We ran ωB97X-D3(BJ) on the gas-phase abstraction Sn(CH3)4 + OH → Sn(CH2)(CH3)3 + H2O and found that its Hirshfeld charge of Sn in the first product is 0.51 e, its length of the new oxygen–hydrogen bond in the second reaction product is 0.96 Å, its Mayer's bond order for the new oxygen-hydrogen bond in the second-listed product is 1.00 and its charge on the oxygen centre in the second product by Hirshfeld partitioning is -0.33 e.